Simulation summary

Calculations on the (010) surface of Cu2SiS2Se (Imm2) (22.0 Å film) with HSE06 yield a CBM depth below vacuum of 3.87 eV.

Calculations on the (010) surface of Mg3HfTi2N6 (C2/m) (4.6 Å film) with optB88-vdW yield a CBM depth below vacuum of 4.01 eV.

With HSEsol, we obtain for the (100) surface of SrAc2S2H4 (I4/mmm) (8.3 Å film) a CBM depth below vacuum of 2.19 eV.

Calculations on a sheet of Li2TeI6 with r2SCAN yield a CBM depth below vacuum of 4.22 eV.

Calculations on the (010) surface of Ga3Al3Sb2PAs3 (Cm) (18.4 Å film) with HSE06 yield a CBM depth below vacuum of 3.98 eV.

With r2SCAN, we obtain for the (010) surface of GaAl2B2N5 (Imm2) (14.3 Å film) a CBM depth below vacuum of 1.83 eV.

With LAK, we obtain for the (11-20) surface of ZnAlSbTe (R3m) (4.3 Å film) a CBM depth below vacuum of 3.28 eV.

Calculations on a film, in (010) orientation, of yttrium orthoaluminate (about 11 Å thick (on the ordered crystal's own axes)) with r2SCAN yield a CBM depth below vacuum of 2.06 eV.

With PBEsol+U, we obtain for the (10-10) surface of α-uranium(VI) oxide (P-3m1) (9.8 Å film) a CBM depth below vacuum of 5.33 eV.

Calculations on the (110) surface of BaPdS2 (Cmcm) (5.7 Å film) with PBEsol yield a CBM depth below vacuum of 2.88 eV.

Calculations on a sheet of InSbSSe2 (P3m1) (1 layer) with rVV10 (remark: doubtful) yield a CBM depth below vacuum of 4.78 eV.

Calculations on the (001) surface of Sr2SnS3 (C2/c) (7.9 Å film) with HSEsol yield a CBM depth below vacuum of 1.36 eV.

With HSE12s, we obtain for the (11-20) surface of KScSe2 (R3m) (17.7 Å film) a CBM depth below vacuum of 2.37 eV.

With r2SCAN, we obtain for the (100) surface of PbClI (P4/nmm) (7.1 Å film) a CBM depth below vacuum of 3.96 eV.

With r2SCAN, we obtain for the (100) surface of scandium(III) telluride (Fddd) (8.1 Å film) a CBM depth below vacuum of 4.37 eV.

Calculations on a 2D sheet of ordered Hf0.8Zr0.2Se2 (C2/m) (1 layer) with PBE0@PBE yield a CBM depth below vacuum of 4.30 eV.